Computed values

We ran r2SCAN on M-DyNbO4 and found that its elastic constant (C44) is 58.6 GPa, its elastic constant (C55) is 86.4 GPa, its elastic constant (C66) is 56.7 GPa, its elastic constant (C15) is 28.3 GPa, its elastic constant (C25) is -2.4 GPa and its elastic constant (C35) is -26.3 GPa.
When AgGa8 in I4/mmm is calculated with r2SCAN (remark: elastically unstable), the elastic constant (C11) is 53.8 GPa, the elastic constant (C12) is 66.9 GPa, the elastic constant (C13) is 53.6 GPa, the elastic constant (C33) is 85.8 GPa, the elastic constant (C44) is -4.9 GPa and the elastic constant (C66) is 9.1 GPa.
When Hf2Co5GaB2 in #127 is calculated with r2SCAN, the elastic constant (C11) is 342 GPa, the elastic constant (C12) is 96.3 GPa, the elastic constant (C13) is 183 GPa, the elastic constant (C33) is 357 GPa, the elastic constant (C44) is 140 GPa and the elastic constant (C66) is 127 GPa.
When Lu3CuO6 in #2 is calculated with r2SCAN, the elastic constant (C45) is 7.5 GPa, the elastic constant (C46) is -6.6 GPa and the elastic constant (C56) is -11.2 GPa.
When ZnNb6S8 in P-3 is calculated with r2SCAN, the elastic constant (C11) is 150 GPa, the elastic constant (C12) is 41.0 GPa, the elastic constant (C13) is 68.0 GPa, the elastic constant (C33) is 219 GPa, the elastic constant (C44) is 72.4 GPa and the elastic constant (C14) is 0.3 GPa.
When Sc2S3 in #12 is calculated with r2SCAN, the elastic constant (C11) is 126 GPa, the elastic constant (C12) is 29.1 GPa, the elastic constant (C13) is 32.6 GPa, the elastic constant (C22) is 131 GPa, the elastic constant (C23) is 33.5 GPa and the elastic constant (C33) is 107 GPa.
When As2SeS2 in #14 is calculated with r2SCAN+rVV10, the elastic constant (C11) is 21.5 GPa, the elastic constant (C12) is 9.4 GPa, the elastic constant (C13) is 18.4 GPa, the elastic constant (C22) is 38.8 GPa, the elastic constant (C23) is 15.0 GPa and the elastic constant (C33) is 65.1 GPa.
When Ag2F3 in #15 is calculated with r2SCAN, the elastic constant (C46) is -1.7 GPa.
We ran r2SCAN on ScHfNi4 in #216 and found that its elastic constant (C11) is 266 GPa, its elastic constant (C12) is 130 GPa and its elastic constant (C44) is 101 GPa.
We ran r2SCAN on La4AuO7 in #12 and found that its elastic constant (C46) is -20.4 GPa.
When Pd2AgGa6 in #12 is calculated with r2SCAN, the elastic constant (C11) is 134 GPa, the elastic constant (C12) is 68.9 GPa, the elastic constant (C13) is 86.2 GPa, the elastic constant (C22) is 75.5 GPa, the elastic constant (C23) is 69.9 GPa and the elastic constant (C33) is 179 GPa.
We ran r2SCAN on Cs3HSe2O8 in #12 and found that its elastic constant (C11) is 34.4 GPa, its elastic constant (C12) is 16.4 GPa, its elastic constant (C13) is 15.0 GPa, its elastic constant (C22) is 42.6 GPa, its elastic constant (C23) is 14.8 GPa and its elastic constant (C33) is 32.0 GPa.